Simulation summary

With RPBE, we obtain for Mo diffusion along the Σ11 (113)[1-10] symmetric tilt grain boundary in fcc Ir (remark: the same calculation in r2SCAN missed its lab check) a migration barrier of the pair of substitutional Mo and a vacancy on Ir sites (along [1-10]) of 1.28 eV and a migration barrier of the pair of substitutional Mo and a vacancy on Ir sites (along [33-2]) of 2.51 eV.